DFT results

tetragonal SnO2 (P42/mnm) with 3.12% of the O atoms replaced by H (1.7×10²¹ cm⁻³), neutral dopants on a regular lattice, r2SCAN cell of the dopant-free crystal, SOC off by TASK on r2SCAN geometries (remark: the same calculation in HSE06 missed its lab check; the mass is rough, as the band is strongly mixed) -> electron Drude effective mass 0.653 m0, unscreened plasma frequency 1.91 eV
amorphous In-Ga oxide (In:Ga = 1:1), Ga atom (bonded to 4 O; 2.85 Å from the defect) at interstitial H (charge +1; as a hydroxyl; nearest metals Ga at 2.3 Å, Ga at 2.3 Å, Ga at 2.5 Å, Ga at 2.9 Å and In at 3.2 Å) by r2SCAN (remark: such values missed their lab check; a learned potential made the glass) -> NQCC C_Q for Ga-71 -15.8 MHz, quadrupolar asymmetry parameter η_Q 0.40